r²SCAN molecular dynamics predicts that the recoil ejection of Mo from the surface of clean Mo(110) surface after addition of 21.5 H/nm² (kick along the outward normal to Mo, 10 Mo-Mo and 4 Mo-H bonds to the surface, 1.17 Å below the highest atom, 0.84 nm² cell at 0 K, one trajectory at 10.13 eV recoil) has a restoring force on Mo at 13.22 fs of 2.88 eV/Å, a restoring force on Mo at 23.97 fs of 1.86 eV/Å, a restoring force on Mo at 37.17 fs of 2.05 eV/Å, a restoring force on Mo at 52.57 fs of 2.76 eV/Å, a restoring force on Mo at 67.97 fs of 3.03 eV/Å and a restoring force on Mo at 85.57 fs of 3.69 eV/Å.